{"formula": "YZr2Rh3", "sg": "P4/mmm", "xc": "WC", "remark": "doubtful", "density of states within about 0.2 eV of the Fermi level [states/eV per atom]": 0.890}
{"formula": "MoAl5", "sg": "#38", "xc": "LDA", "density of states within about 0.2 eV of the Fermi level [states/eV per atom]": 0.454}
{"formula": "TiZrTaSe6", "sg": "#156", "case": "ε_biax = +0.75% in the (0001) plane", "xc": "r²SCAN+rVV10", "density of states within about 0.2 eV of the Fermi level [states/eV per atom]": 0.369, "energy relative to the unstrained cell [meV/atom]": 1.130, "mean in-plane stress, positive in tension [GPa]": 1.053}
{"formula": "Hf2Cr3Mn", "sg": "#166", "xc": "HISS", "density of states within about 0.2 eV of the Fermi level [states/eV per atom]": 0.354}
{"formula": "SrRuP", "sg": "#129", "case": "ε_biax = -1.6% in the (001) plane", "xc": "HSE06", "density of states within about 0.2 eV of the Fermi level [states/eV per atom]": 0.434, "energy relative to the unstrained cell [meV/atom]": 8.011, "mean in-plane stress, positive in tension [GPa]": -3.187}
{"formula": "LaFeGa5", "sg": "#123", "case": "in the unit cell of ScFeGa5", "xc": "r²SCAN+rVV10", "density of states within about 0.2 eV of the Fermi level [states/eV per atom]": 0.433}
{"formula": "HfZr2B6", "sg": "#191", "xc": "LDA", "density of states within about 0.2 eV of the Fermi level [states/eV per atom]": 0.097}
{"formula": "In2AlNAs2", "sg": "#156", "case": "in the unit cell of In2AlNSb2", "xc": "HSE06", "density of states within about 0.2 eV of the Fermi level [states/eV per atom]": 0.086}
{"formula": "InGa2N2As", "sg": "P3m1", "xc": "LDA", "density of states within about 0.2 eV of the Fermi level [states/eV per atom]": 0.101}
{"formula": "AuBiTe2", "sg": "#166", "xc": "PBEsol", "density of states within about 0.2 eV of the Fermi level [states/eV per atom]": 0.403, "mean Fermi velocity [10⁵ m/s]": 8.822, "shear modulus (Hill average) [GPa]": 17.55, "Young's modulus (Hill average) [GPa]": 48.61, "elastic constant C11 [GPa]": 89.24, "elastic constant C12 [GPa]": 58.06}
{"formula": "Ti4CuZn", "sg": "#123", "xc": "LAK", "density of states within about 0.2 eV of the Fermi level [states/eV per atom]": 0.672}
{"formula": "HfTi2Ag3", "sg": "#123", "case": "in the unit cell of HfTi2Zn3", "xc": "optB88-vdW", "density of states within about 0.2 eV of the Fermi level [states/eV per atom]": 1.049, "spin polarisation near the Fermi level [%]": 10.75, "largest spin moment on one atom [μB]": 0.701}
{"formula": "MoZnAl2", "sg": "I-4m2", "xc": "r²SCAN", "remark": "doubtful: the average over energy may be far from the value at the Fermi level itself, and can even change the other way", "density of states within about 0.2 eV of the Fermi level [states/eV per atom]": 0.117}
{"formula": "Ti2TaGe2Si4", "sg": "C222", "xc": "revTPSS", "density of states within about 0.2 eV of the Fermi level [states/eV per atom]": 0.293}
{"formula": "Sc2PdAg", "sg": "#123", "xc": "rMS-RPBEl", "density of states within about 0.2 eV of the Fermi level [states/eV per atom]": 0.752, "mean Fermi velocity [10⁵ m/s]": 5.107}
{"formula": "NiPd3In2", "sg": "#164", "case": "in the unit cell of NiCu3In2", "xc": "HSE06", "density of states within about 0.2 eV of the Fermi level [states/eV per atom]": 0.298}